At the DFT-PBEsol level, TiRhAs (F-43m) shows a mh* (harmonic average over directions) of 0.587 m₀, an isotropic shear modulus μ (Hill approximation) of 59.83 GPa, a Young's modulus (Voigt–Reuss–Hill average) of 160.9 GPa, an elastic constant C11 of 228.7 GPa and an elastic constant C12 of 144.8 GPa.
According to vdW-DF-cx, Hf2ZrS2Se4 (#156) has a mh* (harmonic average over directions) of 0.264 m₀.
According to r²SCAN+D3(BJ), Ga2Ge2O7 (Fd-3m) (remark: doubtful) has a mh* (harmonic average over directions) of 1.585 m₀.
At the rev-vdW-DF2 level, ordered In0.5Al2.5N2P (#146) shows a mh* (harmonic average over directions) of 0.762 m₀.